Simulation summary

Within r2SCAN, Be on the B site next to Be on the B site (Be_B–Be_B) in boron nitride (BN) (space group F-43m) is found to have a binding energy (positive if they attract) (Be_B(-1) + Be_B(-1) → Be_B–Be_B(-2)) of -0.78 eV. Within r2SCAN, the (100) facet of ZnAuAg2Mg2Sc2 (space group P-4m2) (ScMgAgAu-terminated, with ScMgAgZn beneath) is found to have a work function of 3.8 eV. Within r²SCAN with HSE06 band edges, Si on V's site in CuMgVO4 (space group Cmcm) is found to have a unpaired electrons (charge 0) of 1 and a unpaired electrons (charge -1) of 0.00. Ta on the Hf site next to the Hf vacancy (Ta_Hf–V_Hf) in ordered Hf0.5Zr0.5O2 (space group Pc) (ordered alloy phase) was studied in PBE0 (remark: the host may rearrange around Ta_Hf–v_Hf(+1); v_Hf(0) can rearrange into a lower defect; the host may rearrange around v_Hf(0); v_Hf can rearrange into a lower defect), where its binding energy (positive if they attract) (Ta_Hf(+1) + v_Hf(0) → Ta_Hf–v_Hf(+1)) equals 0.33 eV. Within r²SCAN+rVV10 with HSE06 band edges, the Te vacancy (V_Te) in sulvanite NbCu3Te4 is found to have a zero phonon line (electron capture at charge +1) of 0.81 eV, a relaxation energy (electron capture at charge +1) of 0.29 eV, a mean phonon energy (electron capture at charge +1) of 10 meV, a lower bound on the Huang Rhys factor (electron capture at charge +1) of 30.5, a classical barrier to nonradiative capture (electron capture at charge +1) of 0.23 eV and an emission peak if radiative (electron capture at charge +1) of 0.52 eV. C on Al's site next to Zr on Al's site in alpha-Al2O3 (space group R-3c) was studied in r2SCAN (remark: C_Al–Zr_Al(-2) has rearranged away from the named sites; the host may rearrange around C_Al–Zr_Al(-2); the host may rearrange around C_Al(-3)), where its binding energy (positive if they attract) (C_Al(-3) + Zr_Al(+1) → C_Al–Zr_Al(-2)) equals 2.63 eV. The (001) facet of Al4Ru3Ni (space group Pmmm) (Al-terminated, with Ru beneath) was studied in r2SCAN, where its work function equals 4.8 eV. Within HSE06, O vacancy in Na2UO2(P2O7) (space group Pna21) (site 4a at 0.22 0.53 0.25) (remark: further charges may be stable) is found to have a transition level above valence band (+2/+1) of 0.62 eV, a transition level below conduction band (+2/+1) of 3.69 eV, a transition level above valence band (+1/0) of 3.16 eV and a transition level below conduction band (+1/0) of 1.15 eV. Within r2SCAN, the (121) surface of Ni4Pt (space group I4/m) (ending in Ni4Pt over Ni4Pt) is found to have an outer atoms move out from slab middle (Ni) of -0.03 Å and an outer atoms move out from slab middle (Pt) of 0.01 Å. Within HSE06, O on the P site next to Se on the P site (O_P–Se_P) in cubic indium monophosphide (space group F-43m) (remark: the host may rearrange around O_P–Se_P(0)) is found to have a binding energy (positive if they attract) (O_P(0) + Se_P(+1) + e⁻ → O_P–Se_P(0)) of 0.54 eV. The (010) surface of BaY2Si2O7F2 (space group P-1) (ending in F over O, from the bulk band edges) was studied in HSE06, where its ionization potential equals 7.3 eV. Within r2SCAN, the (101) facet of ZnSrPF (space group P4/nmm) (Sr-terminated, with ZnF beneath) is found to have an outer atoms move out from slab middle (Sr) of -0.19 Å. N on O's site in SrCu2O2 (space group I41/amd) was studied in HSE06, where its transition level above valence band (+1/0) equals 0.24 eV, its transition level below conduction band (+1/0) equals 2.95 eV, its transition level above valence band (0/-1) equals 1.14 eV and its transition level below conduction band (0/-1) equals 2.05 eV. Within r²SCAN with HSE06 band edges, the Sn vacancy (V_Sn) in Nb4SnBa6O18 (space group R-3m) is found to have a zero phonon line (electron capture at charge +1) of 3.38 eV and a relaxation energy (electron capture at charge +1) of 3.25 eV. The (10-11) facet of W2Rb3Cl9 (space group P63/mmc) (Cl-terminated, with Rb beneath) was studied in r²SCAN+U+rVV10, where its outer atoms move out from slab middle (Cl) equals -0.03 Å. Within r²SCAN with HSE06 band edges, Ta on In's site in Sr2InTaO6 (space group P21/c) (remark: further charges may be stable) is found to have a unpaired electrons (charge +2) of 0.00, a unpaired electrons (charge +1) of 1, a unpaired electrons (charge 0) of 2 and a unpaired electrons (charge -1) of 3.